hybrid DFT (HSE06) gives the Zr_In–Zn_In pair in c-In₂O₃ (charge +1, spin 1/2, on the In site with 6 O at a mean 2.19 Å and the In site with 6 O at a mean 2.19 Å, about C1 symmetry, nucleus: In with 6 O at 2.14 to 2.27 Å, 2.27 Å from the atom with the most spin) a quadrupolar coupling constant C_Q of ¹¹⁵In of 172 MHz, a quadrupole asymmetry parameter of 0.40, a Voronoi atomic spin population ρ of -0.005 electrons, a s contribution to the site's PAW-sphere spin magnetisation of -0.002 electrons, a spin-up minus spin-down p occupation in the atom's PAW sphere of -0.004 electrons and a N_d↑ − N_d↓ in the atom's PAW sphere of -0.001 electrons.

DD-PBE0 on HSE06 geometries predicts that the point defect Au_Ga in InGaZnO₄ [P2/m, #10] (Ga and Zn ordered in rows, charge -1, spin 1/2, about Cs symmetry, nucleus: In with 6 O at 2.15 to 2.22 Å, 3.64 Å from the atom with the most spin, mean of 2 alike) has a quadrupolar coupling constant C_Q of ¹¹⁵In of 164 MHz and a Voronoi atomic spin population ρ of 0.000 electrons.

PBEsol on HSE06 geometries predicts that the Vac_Ga–In_Ga pair in wurtzite GaN (charge -2, spin 1/2, about Cs symmetry, nucleus: In with 4 N at 2.07 to 2.17 Å, part of the defect, 2.07 Å from the atom with the most spin) has a quadrupolar coupling constant C_Q of ¹¹⁵In of 198 MHz and a Voronoi atomic spin population ρ of 0.000 electrons.

PBEsol on HSE06 geometries gives In on Hf's site in HfO2 [Pca21] (charge 0, spin 1/2, about C1 symmetry, nucleus: In with 7 O at 2.07 to 2.47 Å, part of the defect, 2.47 Å from the atom with the most spin) (remark: a lower, rearranged state exists; the electron may be partly the host's own) a quadrupolar coupling constant C_Q of ¹¹⁵In of -140 MHz and a Voronoi atomic spin population ρ of 0.002 electrons.